DFT results

Compound & Space group & Case & Functional & Result \\
\hline
InGa2Al2As5 & Cm & -2% biaxial strain in the (001) plane & r2SCAN+D3(BJ) & average electron effective mass 0.09 m0 \\
AuNi2Sn & P-6m2, No. 187 & - & DFT (PBEsol) & average volume per atom 16.1 Å³ per atom \\